LaTaO4 (C2/c) by GGA-PBE -> mean distance d_avg of the 8 nearest atoms from the La site 2.522 angstrom